Calculated properties

At the RPBE//rev-vdW-DF2 level, C2H4 on the (321) surface of molybdenum (remark: the same calculation in rev-vdW-DF2 missed its lab check) shows an adsorption energy (negative if bound) of -0.79 eV and a formation energy (against CH4(g) and H2(g)) of 1.63 eV. According to ωB97M-V//r2SCAN+rVV10, Ta(NtBu)(NEt2)3 adsorbed on hydroxylated α-Al2O3(0001), with 15.3 bridging OH per nm² (coverage 0.73 × 10¹⁴ cm⁻², molecular state) (remark: not checked against measurements) has an adsorption energy (negative if bound) of -1.38 eV. At the RPBE-D3//r2SCAN+rVV10 level, H2O on F-terminated Si(111), all top-layer Si dangling bonds capped by F (coverage 0.87 × 10¹⁴ cm⁻², molecular state) (remark: not checked against measurements; an idealized termination) shows an adsorption energy (negative if bound) of -0.09 eV. According to r2SCAN+rVV10, HfCl4 adsorption on AlN(10-10) bearing Al–OH and N–H terminations, one per top atom (coverage 1.08 × 10¹⁴ cm⁻², molecular state) (remark: not checked against measurements; the surface is metastable, as it has a lower form) has an adsorption energy (negative if bound) of -2.44 eV. According to r2SCAN+rVV10, GeH4/monolayer MoS2, freestanding (coverage 0.72 × 10¹⁴ cm⁻², molecular state) (remark: not checked against measurements) has an adsorption energy (negative if bound) of -0.18 eV. At the RPBE-D3//r2SCAN+rVV10 level, HfCl4 on an initially clean (110) surface of GaAs (coverage 0.74 × 10¹⁴ cm⁻², molecular state) (remark: the same calculation in r2SCAN+rVV10 missed its lab check) shows an adsorption energy (negative if bound) of -0.81 eV. At the vdW-DF2 level, InMe3 adsorbed on bare CoSi2(111), ending in a Si-Co-Si trilayer (coverage 0.91 per nm², intact) (remark: not checked against measurements; at best metastable, as a reacted form is lower in r2SCAN+rVV10) shows an adsorption energy (negative if bound) of -0.57 eV. According to rev-vdW-DF2, SiFI3 on Si/Ti-terminated Ti5Si3(0001) (remark: this method missed its lab check; some starts fell apart, so it may be short-lived) has an adsorption energy (negative if bound) of -1.95 eV and a formation energy (against HF(g), SiH4(g), HI(g) and H2(g)) of -5.12 eV. According to ωB97M-V//r2SCAN+rVV10, SiH(NMe2)3 adsorbed on hydroxylated wurtzite ZnO(10-10), with 3.0 terminal OH, 3.0 bridging OH and 3.0 H2O per nm² (coverage 0.75 × 10¹⁴ cm⁻², molecular state) (remark: not checked against measurements) has an adsorption energy (negative if bound) of -0.82 eV. According to RPBE-D3//r2SCAN+rVV10, clean anatase TiO2(101) with adsorbed SiF2 (coverage 0.86 × 10¹⁴ cm⁻², molecular state) (remark: not checked against measurements; the gap nearly closes, so it's sensitive to the cell and method) has an adsorption energy (negative if bound) of -2.75 eV. At the rev-vdW-DF2 level, Ti(OMe)4 adsorbed on bare Co(0001) (coverage 0.68 per nm², intact) (remark: the same calculation in r2SCAN+rVV10 missed its lab check; counts from the monomer, though the vapour can be largely dimers) shows an adsorption energy (negative if bound) of -1.56 eV. At the r2SCAN+rVV10 level, SiH4 adsorbate on the (010) face of fluorinated β-Ga2O3, 2.9 terminal F/nm² and 8.7 bridging F/nm² (coverage 0.73 × 10¹⁴ cm⁻², molecular state) (remark: not checked against measurements; the surface is metastable, as it has a lower form) shows an adsorption energy (negative if bound) of -0.64 eV. According to rev-vdW-DF2, cyclo[CH2CH2CH2CH2CH2CH2] adsorbed on Ir(111) (remark: this method missed its lab check) has an adsorption energy (negative if bound) of -0.71 eV and a formation energy (against CH4(g) and H2(g)) of 3.10 eV. According to r2SCAN+rVV10//rev-vdW-DF2, cyclo[CH2CH2CH2CHCH] adsorbed on Al/Co-terminated CoAl(110) (remark: the same calculation in rev-vdW-DF2 missed its lab check; the slab's lower magnetic state isn't used) has an adsorption energy (negative if bound) of -1.65 eV and a formation energy (against CH4(g) and H2(g)) of 3.78 eV. At the rev-vdW-DF2 level, HN(CH3)2/HfSi(210) (Si termination, lattice parameters b < c < a) (remark: this method missed its lab check) shows an adsorption energy (negative if bound) of -1.54 eV and a formation energy (against CH4(g), NH3(g) and H2(g)) of 0.35 eV. According to r2SCAN+rVV10, hexafluorobutadiene adsorbed on TiN(111), with a full layer of O in the places of the next N (coverage 1.08 per nm², intact) (remark: not checked against measurements; an idealized termination) has an adsorption energy (negative if bound) of -0.56 eV. At the HSE06-D3//r2SCAN+rVV10 level, O2 on a fluorinated rutile SnO2(110) slab with 4.7 terminal and 4.7 bridging F per square nanometre (coverage 0.78 × 10¹⁴ cm⁻², molecular state) (remark: not checked against measurements; the gap nearly closes, so it's sensitive to the cell and method; depends on the slab's thickness) shows an adsorption energy (negative if bound) of -0.11 eV. At the vdW-DF2 level, Ta(NMe2)5 adsorbed on Ru(0001), with a quarter layer of O in hcp hollows (2×2) (coverage 0.99 × 10¹⁴ cm⁻², molecular state) (remark: not checked against measurements) shows an adsorption energy (negative if bound) of -1.32 eV. According to r2SCAN+rVV10//rev-vdW-DF2, CH3Cl on Al/Ir-terminated IrAl(110) (remark: the same calculation in rev-vdW-DF2 missed its lab check) has an adsorption energy (negative if bound) of -0.57 eV and a formation energy (against CH4(g), HCl(g) and H2(g)) of 0.37 eV. According to r2SCAN+rVV10//rev-vdW-DF2, a single Br atom adsorbed on Si-terminated C54 TiSi2(111) at a precoverage of 17.6 Si nm⁻² (lateral cell area: 1.36 nm²) (remark: the same calculation in rev-vdW-DF2 missed its lab check on clean surfaces; the surface itself rearranges; the layer rearranges into a lower form than its reference; the layer has a lower arrangement that the search missed; the search may have missed a lower arrangement of the layer) has an adsorption energy (negative if bound) of -3.45 eV and a change in adsorption energy from the clean surface (positive if weaker) of -0.55 eV. According to RPBE//rev-vdW-DF2, O2(ad) on a Rh(111) slab preloaded with 1.9 acac ligands per nm² (1.57 nm² cell, acac: acetylacetonate) (remark: the same calculation in rev-vdW-DF2 missed its lab check on clean surfaces) has an adsorption energy (negative if bound) of -0.92 eV. According to vdW-DF2, pyrrole adsorbed on bare W(110) (coverage 0.88 per nm², intact) (remark: the same calculation in r2SCAN+rVV10 missed its lab check) has an adsorption energy (negative if bound) of -0.91 eV. According to ωB97M-V//r2SCAN+rVV10, F2 adsorbed on α-cristobalite SiO2(101) with 2.4 × 10¹⁴ OSiMe3 and 2.4 × 10¹⁴ OH per cm² (coverage 0.61 × 10¹⁴ cm⁻², molecular state) (remark: not checked against measurements; one of several forms of this termination; at best metastable, as a reacted form is lower in r2SCAN+rVV10) has an adsorption energy (negative if bound) of -0.11 eV. At the ωB97M-V//r2SCAN+rVV10 level, Al(NMe2)3 adsorbed on fluorinated monoclinic HfO2(-111), with 18.3 F per nm² (coverage 0.76 × 10¹⁴ cm⁻², molecular state) (remark: not checked against measurements; counts from the monomer, though the vapour can be largely dimers; the surface is metastable, as it has a lower form; a bond of the surface opens) shows an adsorption energy (negative if bound) of -2.02 eV. According to ωB97M-V//r2SCAN+rVV10, CF3COOH adsorbed on β-Si3N4(0001) carrying 6.0 F atoms and 6.0 NH groups per square nanometre (coverage 0.67 × 10¹⁴ cm⁻², molecular state) (remark: not checked against measurements) has an adsorption energy (negative if bound) of -0.63 eV. According to r2SCAN+rVV10//rev-vdW-DF2, NiF2 adsorbed on Ni-terminated δ-Ni2Si(100) (axes b < a < c) (remark: the same calculation in rev-vdW-DF2 missed its lab check; a pose with a barely broken bond is lower; some starts fell apart, so it may be short-lived) has an adsorption energy (negative if bound) of -2.82 eV and a formation energy (against Ni(s), HF(g) and H2(g)) of -0.61 eV. According to HSE06-D3//r2SCAN+rVV10, MeSO3H adsorbed on bare monoclinic WO3(001) (coverage 0.92 × 10¹⁴ cm⁻², molecular state) (remark: not checked against measurements) has an adsorption energy (negative if bound) of -1.28 eV. At the RPBE//rev-vdW-DF2 level, Si2H6 adsorbed on Si-terminated tetragonal MoSi2(112) precovered with 19.4 Mo per nm² (1.24 nm² cell) (remark: the same calculation in rev-vdW-DF2 missed its lab check on clean surfaces; the surface itself rearranges; the layer rearranges into a lower form than its reference; an adsorbed state may be short-lived; it may split as it lands) shows an adsorption energy (negative if bound) of -2.70 eV. According to r2SCAN+rVV10, ZnMe2 adsorbed on bare Ge(100), with buckled dimers (p(2×2)) (coverage 0.78 × 10¹⁴ cm⁻², molecular state) (remark: this method missed its lab check; at best metastable, as a reacted form is lower in r2SCAN+rVV10) has an adsorption energy (negative if bound) of -0.68 eV. At the r2SCAN+rVV10 level, SiMe3(OH) adsorbed on Si0.5Ge0.5(100)-(2×1), with one H on each dimer atom (coverage 0.82 × 10¹⁴ cm⁻², molecular state) (remark: not checked against measurements; one random arrangement of the alloy) shows an adsorption energy (negative if bound) of -0.39 eV. According to r2SCAN+rVV10//rev-vdW-DF2, SiCl2(CH3)2 on the (111) surface of nickel (remark: the same calculation in rev-vdW-DF2 missed its lab check) has an adsorption energy (negative if bound) of -0.66 eV and a formation energy (against CH4(g), SiH4(g), HCl(g) and H2(g)) of -2.15 eV. At the RPBE-D3//r2SCAN+rVV10 level, Mo(NMe2)4 adsorbed on amorphous Si2N2O with 1.7 NH2, 3.4 OH and 3.4 NH per nm² (coverage 0.85 × 10¹⁴ cm⁻², molecular state) (remark: not checked against measurements; one small patch, and a learned potential made the glass; the surface is metastable, as it has a lower form) shows an adsorption energy (negative if bound) of -0.83 eV.